First-principles data

Na4Pd2Pt2InGa in P2/m
functional: r2SCAN
volume: 20.9 Å³ per atom

Ce6UO12 in R-3
functional: r2SCAN
compression modulus: 141 GPa